{"compound": "Zr-Cu-Au-In compound Zr3CuAuIn", "space_group": "Pmma", "system": "(2+2) SL", "method": "GGA-PBEsol", "formation energy [eV per atom]": -0.37}